Crystal & Symmetry & System & Functional & Remark & Result \\
\hline
hydroxylated monoclinic HfO2(-111), with 2.3 terminal OH and 2.3 bridging OH per nm² & - & C atom (bonded to 3 H and C; one of 2 alike) of intact adsorbed tricarbonyl(2,3-dimethylbutadiene)ruthenium, coverage 0.76 per nm² & r2SCAN+rVV10 & - & smallest bond length d(C–H) 1.09 Å; d_max(C–H) 1.10 Å; C-C bond distance 1.50 Å; height h above the top non-H atom of the adsorbate-free slab 2.1 Å \\
Au single atom on a free-standing 1H-MoS2 monolayer with a single O-for-S substitution in the top S layer & - & binding site reached from above the sheet & r2SCAN+rVV10 & - & atoms-in-molecules (AIM) charge on Au 0.05 e; Hirshfeld spin moment of Au 0.56 μ_B; net spin moment 1 μ_B; minimum Au–S distance 2.55 Å \\
polar orthorhombic (Pca21) HfO2 with Sc on 18.8% of the cation sites and compensating vacancies on 4.69% of the O sites & - & stress-free, Hf26Sc6O61 SQS supercell, one configuration & HSE & not checked against measurements; the polar phase is strongly distorted; a more distorted form of the stress-free polar phase is lower & calculated bandgap (counting any defect levels) 5.48 eV \\
chlorine-passivated Si(100)-2×1 surface with a single Cl on every dimer atom & - & C atom (in C6H10; bonded to 2 C, and to Si of the surface) of reacted 3-hexyne (turned into C6H10Cl (with Cl from the slab, on Si)), 0.85 nm⁻² coverage & r2SCAN ΔSCF on r2SCAN+rVV10 geometries & other products may be lower & C 1s binding energy (referenced to the vacuum level of the adsorbate-free surface, calibrated to one measured line) 289.27 eV \\
amorphous mixed oxide of indium, gallium and zinc in the atomic proportions 1:4:1 & - & O atom (bonded to 2 In and 2 Ga; 2.92 Å from the defect) at interstitial H (charge -1; as a hydroxyl; nearest metals Ga at 2.6 Å, In at 2.7 Å, In at 2.8 Å, In at 2.9 Å and Zn at 2.9 Å) & HSE06 on r2SCAN geometries & such values missed their lab check; a learned potential made the glass; metals trap two of the electrons, and in HSE06 such forms are almost never as stable as charge +1; includes a lasting rearrangement of the glass & ¹⁷O quadrupolar coupling constant C_Q -3.31 MHz \\
bond scission of adsorbed BH2Cl that gives BHCl* and H* on ruthenium (0001) & - & - & r2SCAN+rVV10//rev-vdW-DF2 & the same calculation in rev-vdW-DF2 missed its lab check & barrier height from the adsorbed reactant to the transition state 0.17 eV; ETS relative to the gas-phase reactant -2.84 eV \\
the gas-phase dissociation nacnac → CH3NC(CH3)CHC(CH3)N + CH3 & - & parent molecule: the neutral radical of the N,N'-dimethyl-2,4-pentanediiminato ligand & PBE0-D3(BJ)//ωB97X-D3(BJ) & not checked against measurements & bond cleavage energy at 0 K 2.98 eV \\
substitutional F at the O site in low-density amorphous InGaZnO4 (ρ = 5.24 g/cm³) & - & O site, first coordination shell in the undefected structure: 2 Ga (1.80, 1.87 Å) + 1 Zn (1.95 Å) & HSE06 (relaxed in HSE06) & a learned potential made the glass; not checked against measurements; one site in one model; the ion has left its site, so it's more like an interstitial near a neutral vacancy & (+1/-1) transition level below the conduction band -0.43 eV \\
gas-phase dissociative electron attachment e⁻ + GeH2(NMe3) → GeH2⁻ + NMe3 & - & - & CCSD(T)//ωB97X-D3(BJ) & not checked against measurements & 0 K thermochemical threshold energy 0.17 eV \\
hexagonal Pd2Si (dipalladium silicide) & P-62m, no. 189 & substitutional Si on the Pd sublattice paired with a single Pd vacancy & r²SCAN & not checked against measurements; its lowest form is 2 × Pd vacancy plus Si interstitial; may not be converged with the cell's size; may depend on the cell's size; the crystal distorts easily, so it may depend on the cell & binding energy Eb (2 × Pd vacancy and Si interstitial, > 0 is attractive) 0.10 eV \\
reaction intermediate of Al(CH3)3 + AlI3 → Al(CH3)2I + Al(CH3)I2 (ligand exchange, gas phase) & - & singlet spin state, old bonds retained alongside the new & ωB97M-V//ωB97X-D3(BJ) & not checked against measurements & enthalpy relative to the separated reactants at 298 K -105.6 kJ mol⁻¹ \\
gaseous WF4(NH2) & - & name: amidotetrafluorotungsten & PBE0-D3(BJ)//ωB97X-D3(BJ) & not checked against measurements & vertical ionisation energy (VIE) 8.92 eV; adiabatic ionization energy 8.45 eV; EA_vert 0.90 eV; adiabatic electron affinity (AEA) 1.39 eV; anion vertical detachment energy 2.14 eV \\
gas-phase DEA reaction TaH2F2 + e⁻ → TaHF2⁻ + H & - & - & r2SCAN-D4//ωB97X-D3(BJ) & not checked against measurements & 0 K thermochemical threshold energy 2.25 eV \\
α-cristobalite SiO2(101) with 4.9 single silanols per nm² & - & etch step (*O)3Ti(OH) + HF(g) → (*O)3TiF + H2O(g) (HF replacing OH; Ti in place of the reacting Si atom), 1.63 nm² cell & RPBE//r2SCAN+rVV10 & r2SCAN+rVV10 missed its lab check on barriers; a higher saddle may lie on the way; the saddle covers only a later part of the step & reaction barrier relative to the initial structure of the pathway 0.01 eV; transition-state energy relative to the separated reactants -0.62 eV; effective barrier (largest energy rise from an earlier to a later state along the pathway, including desorption) 0.36 eV \\
gas-phase reaction e + GeBrI3 → GeBrI2 + I⁺ + 2e & - & - & r2SCAN-D4//ωB97X-D3(BJ) & not checked against measurements & 0 K thermochemical threshold energy 12.59 eV \\
TiO2 in the rutile structure & - & (111) epi film at 25% of full lattice-matching strain to IrO2, sp. gr. C2/m, ideal rutile coordinates with a ≤ b & PBEsol on r2SCAN+rVV10 geometries & not checked against measurements; its symmetry isn't settled & average titanium Born charge along a 6.28 e; mean Ti BEC along b 6.28 e; average c-axis Born charge of titanium 7.61 e; average oxygen Born charge along a -3.14 e; mean O BEC along b -3.14 e; average c-axis Born charge of oxygen -3.81 e \\
Ru2Si & Pnma & antisite disorder, long-range order parameter 0.74, where 1 is ordered and 0 random & GGA-PBEsol & - & atomic RMSD from ideal lattice sites 0.23 Å; largest principal strain against the perfect crystal at equal volume (in any cell, uncertain by up to 2 points) 1.8 % \\
AlN & P63mc & In on Al's site at the threading edge (a-type) dislocation, Burgers vector 1/3⟨11-20⟩, line along [0001], glide plane (1-100), core structure: 4 ring, one defect per 10.0 Å of line & HSE06 on r2SCAN geometries & the same calculation in r2SCAN missed its lab check in Si; the clean core has a lower form, which was corrected for & segregation energy to the dislocation for charge state 0, sign chosen so that positive means attraction 1.80 eV \\
cubic SiC (carborundum) & F-43m, no. 216 & Cu interstitial at the (111) CTB, rotation-type twin, total supercell charge +1 & r²SCAN & - & Bader charge on Cu at the most stable fault site 0.32 e; nearest-neighbour distance of Cu at the lowest-energy site in the fault 1.968 Å; net atomic charge of Cu from Bader analysis, far from the fault 0.32 e; nearest-neighbor distance of Cu far from the fault 1.968 Å \\
clean (001) surface of monoclinic WO3 & - & ordered monolayer of the phosphonic acid C11H25O4P (R-PO(OH)2 → RPO3H* + H*, R = 11-hydroxyundecyl, H* on a surface anion), 1.84 molecules per square nanometre, with 1 in the computational cell & optB88-vdW on rev-vdW-DF2 geometries & this kind of calculation missed its lab check; such changes were mostly too negative; protons moved, so the layer isn't quite the equation's product & change in work function after coating, taken as the vacuum-level step with band bending neglected -0.71 eV \\
m-phase Hf0.5Zr0.5O2 (P21/c) containing aluminum at 6.25% and tantalum at 6.25% of all cations & - & Hf14Zr14Al2Ta2O64 SQS supercell, one configuration, matched to the polar phase's (001) plane at -2% biaxial strain, own lowest-energy orientation & r2SCAN+rVV10 & - & effective coordination number of tantalum 6.6; average bond length of Ta 2.028 Å; effective coordination number of oxygen 3.3; average bond length of O 2.095 Å \\
amorphous mixed oxide of indium, gallium and zinc in the atomic proportions 2:1:1 & - & O atom (neighbours Ga at 2.03 Å (which has 5 O), In at 2.03 Å (4 O), In at 2.14 Å (5 O), In at 2.39 Å (7 O); 2.75 Å from the defect) at an O vacancy (charge +2; the missing O was bonded to 3 In and 1 Zn; nearest metals In at 2.4 Å, Zn at 2.5 Å, In at 2.6 Å, In at 2.6 Å and In at 3.4 Å) & HSE06 on r2SCAN geometries & such values missed their lab check; a learned potential made the glass & ¹⁷O quadrupolar coupling constant C_Q 3.70 MHz; EFG asymmetry parameter η 0.29 \\
polar orthorhombic (Pca21) HfO2 with Lu on 12.5% of the cation sites and compensating vacancies on 3.12% of the O sites & - & stress-free, Hf28Lu4O62 SQS supercell, one configuration & GGA-PBEsol & - & average clamped static dielectric constant 23.6; static dielectric constant for E ∥ a (long axis), clamped cell 20.1; static dielectric tensor component ε22 at constant strain 23.7; ε33^S (static, polar axis c) 27.0 \\
the reaction CH2C(O)CHNCH2O* → CH2NCHC(CH2)O* + O* on Cu(111) & - & - & harmonic transition-state theory on RPBE//rev-vdW-DF2 & - & log10(kf/s⁻¹) at 200 °C 0.9; log10(kf/s⁻¹) at 300 °C 2.9; log10(kf/s⁻¹) at 400 °C 4.3; log10(k_rev/s⁻¹) at 300 °C, per site at unit coverages 10.5 \\